CdInGaO4 (Imma, #74) (biaxially strained by -2.25% in the (100) plane) was studied in PBE, where its length of lattice vector a equals 6.429 angstrom, its b-axis lattice constant equals 6.352 angstrom, its cell length c equals 8.847 angstrom, its calculated density equals 6.636 g/cm3, its average nearest-neighbor distance ⟨dNN⟩ equals 2.070 angstrom and its minimum distance from Cd to its nearest neighbors equals 2.179 angstrom.